Calculated properties

Compound, Space group, System, Method, Computed gap between the highest occupied and lowest unoccupied levels [eV]
HgTe, F-43m, "I substituting for Te, 25% I", rVV10, 0.000